Computed values

crystal & space group & functional & lattice parameter along the a axis [Å] & c lattice constant [Å] \\
\hline
rhombohedral La$_4$Mn$_3$O$_{12}$ & R$\bar{3}$, rhombohedral & PBE+U & 5.492 & 26.26 \\